Calculated properties

compound  symmetry  system  theory  remark  result
tetragonal GeO2  -  [001] axis strained by +2%, remaining dimensions unchanged  GGA-PBE  -  hole effective mass (harmonic mean over directions) 1.415 m₀; E(ε) − E(0) 5.567 meV/atom; σ (uniaxial, tension positive) 8.776 GPa
alpha-NaS  P-62m, no. 189  under biaxial strain of +2.4% in the (0001) plane  PBE+D3(BJ)  -  hole effective mass (harmonic mean over directions) 1.108 m₀
SnZnO3  R32, no. 155  -  RPBE  -  hole effective mass (harmonic mean over directions) 1.722 m₀
SiP2O7  P6_3/m, no. 176  under biaxial strain of +1% in the (0001) plane  LDA  -  hole effective mass (harmonic mean over directions) 1.775 m₀
Ge8S2Se5Te  Pm, no. 6  ε_[100] = +2%, uniaxial  rev-vdW-DF2  -  hole effective mass (harmonic mean over directions) 0.466 m₀; E(ε) − E(0) 0.465 meV/atom; σ (uniaxial, tension positive) 0.358 GPa
PtZrS2Se2  -  2D slab, +1.5% in-plane uniaxial strain perpendicular to the shortest lattice vector  GFN1-xTB (tight binding)  -  hole effective mass (harmonic mean over directions) 0.909 m₀; E(ε) − E(0) 0.720 meV/atom; 2D uniaxial stress σ (positive in tension) 0.403 N/m
Ruddlesden-Popper SnSr2O4  I4/mmm, no. 139  under biaxial strain of +1% in the (001) plane  GGA-PBEsol  -  hole effective mass (harmonic mean over directions) 1.323 m₀; E(ε) − E(0) 1.770 meV/atom; average in-plane stress (tensile positive) 2.100 GPa
NbTaK2O6  Pmm2, no. 25  shear strain of +2.4% between the [001] and [100] directions  GGA-PBE  doubtful: the cells may differ in a second way, such as a distortion that only some of them made, so their differences needn't come from the stated change  hole effective mass (harmonic mean over directions) 1.562 m₀; E(ε) − E(0) 1.065 meV/atom; shear stress component 1.899 GPa
TiZrHf2O8  P2, no. 3  -  r²SCAN  doubtful  hole effective mass (harmonic mean over directions) 2.803 m₀
cotunnite-type PbF2  -  -  GGA-PBEsol  -  hole effective mass (harmonic mean over directions) 1.629 m₀
GaTlZnO4  R3m, no. 160  ε_[11-20] = -1%, uniaxial  vdW-DF-cx  doubtful  hole effective mass (harmonic mean over directions) 0.577 m₀
BiTeF  P6_3mc, no. 186  -  r²SCAN+D3(BJ)  -  hole effective mass (harmonic mean over directions) 0.451 m₀